First-principles data

Compound, Symmetry, Functional, Result
Pd5Se, C2/m, r2SCAN, unscreened free-electron (Drude) plasma energy 4.16 eV; minimum unscreened plasma energy over polarizations 3.59 eV; plasmonic quality factor −ε_1/ε_2 at 633 nm 0.38; fraction of incident sunlight absorbed by an opaque specimen 36 %; light transmittance τ_v of a 10 nm layer 23 %; hyperbolic bandwidth 0.00 eV
Y3Mg8, R-3m, r2SCAN, Y 4d partial density of states at the Fermi level per eV per Y atom 1.16